When the band of the bend of NH bonded to two Si (mixed with the antisymmetric Si-N stretch of NH bonded to two Si; the 2nd highest in wavenumber of 3 such; one mode per cell) at the reacting site after the step N-HfCl3* + NH3 → N-HfCl2(NH2)* + HCl (earlier: HfCl4 binds at N-H and loses Cl as HCl) on β-phase Si3N4 (0001) surface with areal densities of 6.0 NH2/nm² and 6.0 NH/nm² (1.5 nm² cell) is calculated with rev-vdW-DF2 (remark: such values missed their lab check in r2SCAN+rVV10; the product may have lower forms), the harmonic frequency ω is 1122 cm-1.
We ran r²SCAN+rVV10 on the band of the bend of OH bonded to two Zn (the higher in wavenumber of 2 such; one mode per cell) at the reacting site after the step O-H* + HfCl4 → O-HfCl3* + HCl on amorphous InGaZnO4 slab bearing 6.9 OH per square nanometer of surface (1.2 nm² cell) (remark: such values missed their lab check in r2SCAN+rVV10; one small patch, and a learned potential made the glass; the product may have lower forms) and found that its harmonic frequency ω is 827 cm-1.
When the band of the O-H stretch of OH bonded to two Hf (2 modes per cell) at the reacting site after the step O-H* + O-HfCl3* → (O)2HfCl2* + HCl (earlier: HfCl4 binds at O-H and loses Cl as HCl) on amorphous HfO2 slab bearing 6.7 OH per square nanometer of surface (1.2 nm² cell) is calculated with r²SCAN+rVV10 (remark: such values missed their lab check in r2SCAN+rVV10; one small patch, and a learned potential made the glass; the product may have lower forms), the intensity-weighted band centre (harmonic) is 3783 cm-1, the Morse-estimated fundamental ν01 is 3597 cm-1 and the harmonic frequency with H replaced by D is 2753 cm-1.
When a vacancy of Zr next to interstitial H in ZrSiO4 (I41/amd) (charge -1, C1 symmetry, local vibrational mode: the 3rd highest of 3, in a phonon gap) is calculated with r²SCAN (remark: its lab check passed, but had no case like this; may lie within the host's longitudinal optical band), the harmonic frequency ω is 715 cm-1 and the ¹⁸O-labelled mode wavenumber in the harmonic approximation (label replacing the ¹⁶O of the defect) is 707 cm-1.